{"formula": "bixbyite indium(III) oxide", "case": "interstitial Ni diffusion, charge state +2, unpaired electrons: 2", "xc": "r2SCAN", "migration energy (Em) for three-dimensional transport [eV]": 1.24}
{"formula": "WC-type tantalum nitride", "case": "vacancy-assisted diffusion of substitutional Ti on Ta sites", "xc": "r2SCAN", "migration barrier in the (0 0 1) plane [eV]": 3.67, "energy of the highest saddle point for an impurity jump [eV]": 2.81, "upper bound on the 3D migration barrier [eV]": 4.22}
{"formula": "ordered zinc-blende As2GaIn", "case": "interstitial Ar diffusion, charge state 0", "xc": "RPA+ on r2SCAN's orbitals", "remark": "In r2SCAN, at the highest saddle, a mostly filled level lies 0.19 eV above the host's conduction edge, so with that method's gap the defect may not hold this charge there", "migration barrier in the (0 0 1) plane [eV]": 0.84}
{"formula": "GeO2", "sg": "P3121", "case": "Pt migration by the interstitial mechanism, α-quartz, charge 0", "xc": "HSE06", "E_mig along [0 0 1] [eV]": 0.72}
{"formula": "Sr2N", "sg": "R-3m", "case": "Sr migration by the interstitial mechanism, path: the easiest", "xc": "r2SCAN+rVV10 on a learned potential's paths", "activation energy for migration [eV]": 0.42}
{"formula": "TiO2", "sg": "P42/mnm", "case": "Mg migration by the vacancy mechanism, rutile, on Ti's site, paired with a vacancy of Ti, charge -6", "xc": "HSE06", "remark": "1 of the search's elastic bands or relaxations gave no result, which could hide a lower path; The guest and the vacancy have formal charges of one sign, so they may repel, and be kept together only by the definition", "migration energy (Em) for three-dimensional transport [eV]": 1.57, "energy of the highest saddle point for an impurity jump [eV]": 1.57}
{"formula": "Zn2TiO4", "sg": "P4322", "case": "O migration by the vacancy mechanism, charge: -2, path: the easiest", "xc": "r2SCAN on a learned potential's paths", "activation energy for migration [eV]": 0.95}
{"formula": "BeO", "case": "Li migration by the interstitial mechanism, wurtzite, charge +1", "xc": "CCSD(T) embedded in RPA+", "remark": "this method missed its lab check", "migration barrier in the (0 0 1) plane [eV]": 1.48}